[r²SCAN+rVV10] monoclinic HfO2(-111) hydroxylated to 2.3 bridged and 2.3 terminal OH groups/nm², surface O atom (bonded to 3 Hf, and to Hf of the adsorbate; 1.2 Å below the adsorbate-free surface's top heavy atom) beside the adsorbed product of the step O-H* + Hf(NEt2)4 → O-Hf(NEt2)3* + HNEt2, adsorbate coverage of 0.76 per nm² (remark: the product may have lower forms): length of the shortest oxygen–hafnium bond = 2.19 Å, longest O–Hf bond length = 2.28 Å, substrate–adsorbate bond distance d(O–Hf) = 2.24 Å